Calculated properties

ωB97M-V/SMD//B3LYP-D4 with 12 explicit outer waters plus a DLPNO-CCSD(T) correction found without them gives the reaction [Co(C3H2O4)(H2O)4]⁺(aq) ⇌ [Co(C3H2O4)(OH)(H2O)3](aq) + H⁺(aq) (ligand, in any protonation state: malonate) (remark: the same calculation in ωB97M-V/SMD missed its lab check; the method's mean absolute error on like measurements is 1.9 log units; a structure keeps a stray imaginary mode) an acid dissociation exponent at 25 °C of 5.9. DLPNO-CCSD(T)/CBS//B3LYP-D4 plus ωB97M-V/SMD solvation with no outer waters and a literature proton hydration energy gives the reaction [Ru(C2HO4)(H2O)5]⁺ ⇌ [Ru(C2O4)(H2O)4] + H2O + H⁺ in aqueous solution (ligand, in any protonation state: oxalate) (remark: the same calculation in ωB97M-V/SMD missed its lab check; the method's mean absolute error on like measurements is 4.4 log units) an acid dissociation exponent at 25 °C of -1.6. ωB97M-V/SMD//B3LYP-D4 with no outer waters and a literature proton hydration energy predicts that the aqueous equilibrium [Cr(CH3N5)(OH)(H2O)4]²⁺ ⇌ [Cr(CH3N5)(OH)2(H2O)3]⁺ + H⁺ (ligand, in any protonation state: 5-aminotetrazolate) (remark: this method missed its lab check; the method's mean absolute error on like measurements is 4.1 log units) has an acid dissociation exponent at 25 °C of 0.6 and a standard Gibbs free energy change for the reaction at 25 °C of 3.6 kJ/mol. ωB97M-V/SMD//B3LYP-D4 with 12 explicit outer waters plus a DLPNO-CCSD(T) correction found without them gives the aqueous equilibrium [Cd(SO4)(H2O)5] ⇌ [Cd(SO4)(OH)(H2O)3]⁻ + H2O + H⁺ (ligand, in any protonation state: sulfate) (remark: the same calculation in ωB97M-V/SMD missed its lab check; the method's mean absolute error on like measurements is 1.9 log units) an acid dissociation exponent at 25 °C of 11.7. ωB97M-V/SMD//B3LYP-D4 with 12 explicit outer waters predicts that the dissociation of aqueous [Sn(H2PO4)(OH)3(H2O)2] into H⁺ and [Sn(HPO4)(OH)3(H2O)2]⁻ (ligand, in any protonation state: phosphate) (remark: this method missed its lab check; the method's mean absolute error on like measurements is 1.6 log units) has an acid dissociation exponent at 25 °C of 3.0 and a standard Gibbs free energy change for the reaction at 25 °C of 17.2 kJ/mol. r2SCAN-D4/SMD//B3LYP-D4 with 12 explicit outer waters gives the formation of [Mg(C4H3O6)(H2O)4]⁻ from aqueous [Mg(C4H4O6)(H2O)5] with release of H2O and H⁺ (ligand, in any protonation state: L-tartrate) (remark: the same calculation in ωB97M-V/SMD missed its lab check; the method's mean absolute error on like measurements is 2.6 log units) an acid dissociation exponent at 25 °C of 8.3. ωB97M-V/SMD//B3LYP-D4 with 12 explicit outer waters predicts that the acid dissociation [Bi(C2H3O2)(H2O)6]²⁺ ⇌ [Bi(C2H3O2)(OH)(H2O)4]⁺ + H2O + H⁺ in water (ligand, in any protonation state: acetate) (remark: this method missed its lab check; the method's mean absolute error on like measurements is 1.6 log units; a structure keeps a stray imaginary mode) has an acid dissociation exponent at 25 °C of 2.3 and a standard Gibbs free energy change for the reaction at 25 °C of 13.3 kJ/mol. LC-ωPBE-D3(BJ)/SMD//B3LYP-D4 with no outer waters and a literature proton hydration energy predicts that the aqueous equilibrium [Ti(C3H3O4)2(OH)2(H2O)] ⇌ [Ti(C3H2O4)2(OH)(H2O)]⁻ + H2O + H⁺ (ligand, in any protonation state: malonate) (remark: the same calculation in ωB97M-V/SMD missed its lab check; the method's mean absolute error on like measurements is 4.1 log units) has an acid dissociation exponent at 25 °C of -3.4. ωB97M-V/SMD//B3LYP-D4 with 12 explicit outer waters predicts that the aqueous equilibrium [Au(C3H4N2)(H2O)]⁺ ⇌ [Au(C3H4N2)(OH)] + H⁺ (ligand, in any protonation state: imidazole) (remark: this method missed its lab check; the method's mean absolute error on like measurements is 1.6 log units) has an acid dissociation exponent at 25 °C of 4.7 and a standard Gibbs free energy change for the reaction at 25 °C of 26.7 kJ/mol. r2SCAN-D4/SMD//B3LYP-D4 with no outer waters and a literature proton hydration energy predicts that the aqueous equilibrium [Ta(C2O4)(OH)4]⁻ ⇌ [TaO(C2O4)(OH)3]²⁻ + H⁺ (ligand, in any protonation state: oxalate) (remark: the same calculation in ωB97M-V/SMD missed its lab check; the method's mean absolute error on like measurements is 4.0 log units) has an acid dissociation exponent at 25 °C of 8.1. ωB97M-V/SMD//B3LYP-D4 with no outer waters and a literature proton hydration energy gives the dissociation of aqueous [Ca(C6H4O2)(H2O)6] into H⁺ and [Ca(C6H4O2)(OH)(H2O)5]⁻ (ligand, in any protonation state: catecholate) (remark: this method missed its lab check; the method's mean absolute error on like measurements is 4.1 log units) an acid dissociation exponent at 25 °C of 15.4 and a standard Gibbs free energy change for the reaction at 25 °C of 87.7 kJ/mol. ωB97M-V/SMD//B3LYP-D4 with 12 explicit outer waters gives the formation of [TeOCl(OH)2(H2O)]⁻ from aqueous [TeCl(OH)3(H2O)2] with release of H2O and H⁺ (remark: this method missed its lab check; the method's mean absolute error on like measurements is 1.6 log units) an acid dissociation exponent at 25 °C of 5.7 and a standard Gibbs free energy change for the reaction at 25 °C of 32.5 kJ/mol. PBE0-D3(BJ)/SMD//B3LYP-D4 with 12 explicit outer waters gives the proton dissociation step [Ga(C2H3N3)2(H2O)4]^3+ <=> [Ga(C2H3N3)2(OH)(H2O)3]^2+ + H^+ in water (ligand, in any protonation state: 1,2,4-triazole) (remark: the same calculation in ωB97M-V/SMD missed its lab check; the method's mean absolute error on like measurements is 2.2 log units; a structure keeps a stray imaginary mode) an acid dissociation exponent at 25 °C of -0.2. PBE0-D3(BJ)/SMD//B3LYP-D4 with 12 explicit outer waters gives the reaction [Fe(CH3N5)2(OH)2(H2O)2]⁺(aq) ⇌ [Fe(CH2N5)(CH3N5)(OH)2(H2O)2](aq) + H⁺(aq) (ligand, in any protonation state: 5-aminotetrazolate) (remark: the same calculation in ωB97M-V/SMD missed its lab check; the method's mean absolute error on like measurements is 2.2 log units) an acid dissociation exponent at 25 °C of 3.2. r2SCAN-D4/SMD//B3LYP-D4 with 12 explicit outer waters predicts that the dissociation of aqueous [Ge(C2O4)2(H2O)2] into H⁺ and [Ge(C2O4)2(OH)(H2O)]⁻ (ligand, in any protonation state: oxalate) (remark: the same calculation in ωB97M-V/SMD missed its lab check; the method's mean absolute error on like measurements is 2.6 log units) has an acid dissociation exponent at 25 °C of 2.2. ωB97M-V/SMD//B3LYP-D4 with 12 explicit outer waters predicts that the aqueous-phase deprotonation reaction [Y(H2PO4)(H2O)7]²⁺ → [Y(HPO4)(H2O)7]⁺ + H⁺ (ligand, in any protonation state: phosphate) (remark: this method missed its lab check; the method's mean absolute error on like measurements is 1.6 log units) has an acid dissociation exponent at 25 °C of 0.8 and a standard Gibbs free energy change for the reaction at 25 °C of 4.8 kJ/mol. ωB97M-V/SMD//B3LYP-D4 with 12 explicit outer waters predicts that the reaction [Pb(C4H5O6)(H2O)3]⁺ ⇌ [Pb(C4H4O6)(H2O)2] + H2O + H⁺ in aqueous solution (ligand, in any protonation state: L-tartrate) (remark: this method missed its lab check; the method's mean absolute error on like measurements is 1.6 log units) has an acid dissociation exponent at 25 °C of -0.6 and a standard Gibbs free energy change for the reaction at 25 °C of -3.4 kJ/mol. r2SCAN-D4/SMD//B3LYP-D4 with 12 explicit outer waters predicts that the reaction [Sn(C2H7O7P2)(H2O)3]⁺ ⇌ [Sn(C2H6O7P2)(H2O)2] + H2O + H⁺ in aqueous solution (ligand, in any protonation state: 1-hydroxyethane-1,1-diphosphonate) (remark: the same calculation in ωB97M-V/SMD missed its lab check; the method's mean absolute error on like measurements is 2.6 log units) has an acid dissociation exponent at 25 °C of -1.7. r2SCAN-D4/SMD//B3LYP-D4 with 12 explicit outer waters gives the reaction [Mn(CH2N5)(H2O)5]⁺(aq) ⇌ [Mn(CH2N5)(OH)(H2O)4](aq) + H⁺(aq) (ligand, in any protonation state: 5-aminotetrazolate) (remark: the same calculation in ωB97M-V/SMD missed its lab check; the method's mean absolute error on like measurements is 2.6 log units) an acid dissociation exponent at 25 °C of 7.0. LC-ωPBE-D3(BJ)/SMD//B3LYP-D4 with no outer waters and a literature proton hydration energy gives the aqueous-phase conversion of [Te(C3H2O4)(OH)5]⁻ to [TeO(C3H2O4)(OH)4]²⁻ with release of H⁺ (ligand, in any protonation state: malonate) (remark: the same calculation in ωB97M-V/SMD missed its lab check; the method's mean absolute error on like measurements is 4.1 log units) an acid dissociation exponent at 25 °C of 10.0. ωB97M-V/SMD//B3LYP-D4 with 12 explicit outer waters predicts that the acid dissociation [Bi(HSO4)(H2O)7]²⁺ ⇌ [Bi(SO4)(H2O)6]⁺ + H2O + H⁺ in water (ligand, in any protonation state: sulfate) (remark: this method missed its lab check; the method's mean absolute error on like measurements is 1.6 log units) has an acid dissociation exponent at 25 °C of -3.8 and a standard Gibbs free energy change for the reaction at 25 °C of -21.6 kJ/mol. ωB97M-V/SMD//B3LYP-D4 with 12 explicit outer waters gives the aqueous equilibrium [Au(SO4)(H2O)]⁻ ⇌ [Au(SO4)(OH)]²⁻ + H⁺ (ligand, in any protonation state: sulfate) (remark: this method missed its lab check; the method's mean absolute error on like measurements is 1.6 log units) an acid dissociation exponent at 25 °C of 9.8 and a standard Gibbs free energy change for the reaction at 25 °C of 56.1 kJ/mol. ωB97M-V/SMD//B3LYP-D4 with 12 explicit outer waters plus a DLPNO-CCSD(T) correction found without them gives the dissociation of aqueous [Sn(H3SiO4)(OH)3(H2O)2] into H⁺ and [Sn(H3SiO4)(OH)4(H2O)]⁻ (ligand, in any protonation state: silicate) (remark: the same calculation in ωB97M-V/SMD missed its lab check; the method's mean absolute error on like measurements is 1.9 log units) an acid dissociation exponent at 25 °C of 5.3. PBE0-D3(BJ)/SMD//B3LYP-D4 with 12 explicit outer waters gives the reaction [Sn(C2HO4)(H2O)3]⁺ ⇌ [Sn(C2O4)(H2O)2] + H2O + H⁺ in aqueous solution (ligand, in any protonation state: oxalate) (remark: the same calculation in ωB97M-V/SMD missed its lab check; the method's mean absolute error on like measurements is 2.2 log units) an acid dissociation exponent at 25 °C of -3.2.